Calculated properties

compound; system; method; remark; mean Ir-Ru bond length between added atoms and the substrate [Å]
thin melt-quenched Ru film on fcc Ir(100); 27 atoms/nm² layer, averaged over 2 samples, 118 Å² surface cell; r²SCAN; a learned potential made the layer; 2.73